{"formula": "a-InGaZnO₄ at a low density of 4.75 g/cm³", "case": "O atom (bonded to 2 Ga and 1 Zn; 3.68 Å from the defect) at an O vacancy holding two H (charge +2; as one H on metal and a hydroxyl; the missing O was bonded to 2 In and 1 Ga; nearest metals Ga at 1.7 Å, In at 2.0 Å, In at 2.4 Å, Ga at 3.3 Å and Zn at 3.8 Å)", "xc": "HSE06 on r2SCAN geometries", "remark": "such values missed their lab check; a learned potential made the glass", "oxygen-17 quadrupolar coupling C_Q [MHz]": 5.40}